{"compound": "vanadium carbide V3C2", "space_group": "Cmcm, no. 63", "method": "r2SCAN", "reflectance (λ = 450 nm) [%]": 51, "reflectance (λ = 550 nm) [%]": 56, "reflectance (λ = 633 nm) [%]": 56, "reflectance (λ = 650 nm) [%]": 57}
{"compound": "ordered Hf0.5Ti0.5Ge2", "space_group": "Amm2, no. 38", "method": "r2SCAN", "reflectance (λ = 450 nm) [%]": 55, "reflectance (λ = 550 nm) [%]": 55, "reflectance (λ = 633 nm) [%]": 56, "reflectance (λ = 650 nm) [%]": 56}
{"compound": "Ag-Au-Ga compound AgAu7Ga3", "space_group": "C2/m, no. 12", "method": "r2SCAN", "reflectance (λ = 450 nm) [%]": 68, "reflectance (λ = 550 nm) [%]": 74, "reflectance (λ = 633 nm) [%]": 77, "reflectance (λ = 650 nm) [%]": 77}
{"compound": "Y-Zn-Al compound Y2ZnAl2", "space_group": "Immm, no. 71", "method": "r2SCAN", "reflectance (λ = 450 nm) [%]": 44, "reflectance (λ = 550 nm) [%]": 51, "reflectance (λ = 633 nm) [%]": 56, "reflectance (λ = 650 nm) [%]": 56}
{"compound": "La-Rh-Ir-Pd compound La6RhIr2Pd", "space_group": "R3, no. 146", "method": "r2SCAN", "reflectance (λ = 450 nm) [%]": 44, "reflectance (λ = 550 nm) [%]": 44, "reflectance (λ = 633 nm) [%]": 43, "reflectance (λ = 650 nm) [%]": 45}
{"compound": "terbium tungsten carbide TbWC2", "space_group": "Pnma, no. 62", "method": "r2SCAN", "reflectance (λ = 450 nm) [%]": 44, "reflectance (λ = 550 nm) [%]": 46, "reflectance (λ = 633 nm) [%]": 49, "reflectance (λ = 650 nm) [%]": 49}
{"compound": "barium indium antimonide BaIn2Sb", "space_group": "P4mm, no. 99", "method": "r²SCAN+rVV10", "reflectance (λ = 450 nm) [%]": 54, "reflectance (λ = 550 nm) [%]": 51, "reflectance (λ = 633 nm) [%]": 47, "reflectance (λ = 650 nm) [%]": 47}
{"compound": "yttrium copper telluride Y4CuTe3", "space_group": "Cmmm, no. 65", "method": "r²SCAN+rVV10", "reflectance (λ = 450 nm) [%]": 30, "reflectance (λ = 550 nm) [%]": 24, "reflectance (λ = 633 nm) [%]": 28, "reflectance (λ = 650 nm) [%]": 30}
{"compound": "Zr2CN", "space_group": "C2/c, no. 15", "method": "r2SCAN", "reflectance (λ = 450 nm) [%]": 21, "reflectance (λ = 550 nm) [%]": 19, "reflectance (λ = 633 nm) [%]": 39, "reflectance (λ = 650 nm) [%]": 45}
{"compound": "LaGaSnGe", "space_group": "Pmmm", "method": "r2SCAN", "reflectance (λ = 450 nm) [%]": 66, "reflectance (λ = 550 nm) [%]": 72, "reflectance (λ = 633 nm) [%]": 75, "reflectance (λ = 650 nm) [%]": 75}
{"compound": "palladium titanium sulfide PdTi3S6", "space_group": "R-3, no. 148", "method": "r2SCAN", "reflectance (λ = 450 nm) [%]": 33, "reflectance (λ = 550 nm) [%]": 38, "reflectance (λ = 633 nm) [%]": 42, "reflectance (λ = 650 nm) [%]": 41}
{"compound": "Ca-Ni-Zn compound Ca2Ni5Zn5", "space_group": "Pmmm, no. 47", "method": "r2SCAN", "reflectance (λ = 450 nm) [%]": 46, "reflectance (λ = 550 nm) [%]": 57, "reflectance (λ = 633 nm) [%]": 63, "reflectance (λ = 650 nm) [%]": 64}